DFT results

formula; theory; result
Pm-3m LaPd3(111) on P63/mmc LiNbO2(0001); r2SCAN+rVV10; "shortest interfacial contact distance 2.45 Å; interface dipole barrier 2.04 eV"
film of La (0001) (P63/mmc) on AgAlO2 (11-20) (P63/mmc); r2SCAN+rVV10; "shortest interfacial contact distance 2.23 Å; interface dipole barrier -0.513 eV"
film of Cu (111) (Fm-3m) on CaCd2Sb2 (0001) (P-3m1); r2SCAN+rVV10; "shortest interfacial contact distance 2.57 Å; interface dipole barrier 1.10 eV"
film of Nb2GaC (0001) (P63/mmc) on MgSb2O6 (101) (P42/mnm); r2SCAN+rVV10; "shortest interfacial contact distance 2.03 Å; interface dipole barrier -0.472 eV"
film of TlCl (110) (Pm-3m) on SiO2 (10-10) (P3221); r2SCAN+rVV10; shortest interfacial contact distance 2.10 Å
film of Hf (0001) (P63/mmc) on CdSe (10-10) (P63mc); r2SCAN+rVV10; "shortest interfacial contact distance 2.68 Å; interface dipole barrier -0.537 eV"
film of Al (110) (Fm-3m) on GdTaO4 (001) (P2/c), lattice match 2; r2SCAN+rVV10; "shortest interfacial contact distance 1.83 Å; interface dipole barrier 0.484 eV"
film of RbCl (100) (Fm-3m) on Si (111) (Fd-3m); r2SCAN+rVV10; shortest interfacial contact distance 2.22 Å
film of TiSi2 (001) (Fddd) on Ta2O5 (100) (C2/c); r2SCAN+rVV10; "shortest interfacial contact distance 1.79 Å; interface dipole barrier -1.25 eV"
Fm-3m VN(100) on Fd-3m ZnAl2O4(100); r2SCAN+rVV10; "shortest interfacial contact distance 1.86 Å; interface dipole barrier -2.19 eV"
film of Mo5Ge3 (101) (I4/mcm) on Sr3SiO5 (110) (P4/ncc); r2SCAN+rVV10; "shortest interfacial contact distance 1.82 Å; interface dipole barrier 2.91 eV"
Fm-3m Al(111) on R3m Ga3PO7(11-20); r2SCAN+rVV10; shortest interfacial contact distance 1.77 Å
film of YSe (100) (Fm-3m) on GaSb (110) (F-43m), lattice match 2; r2SCAN+rVV10; "shortest interfacial contact distance 2.90 Å; interface dipole barrier -1.80 eV"
Cmmm Ta5B6(010) on P63/mmc Ru(0001); r2SCAN+rVV10; shortest interfacial contact distance 2.08 Å
film of Cu (100) (Fm-3m) on Ba2OTe (001) (P4/nmm); r2SCAN+rVV10; "shortest interfacial contact distance 2.94 Å; interface dipole barrier 2.17 eV"
film of Cu (100) (Fm-3m) on YCuS2 (100) (Pnma), lattice match 2; r2SCAN+rVV10; "shortest interfacial contact distance 2.29 Å; interface dipole barrier 0.388 eV"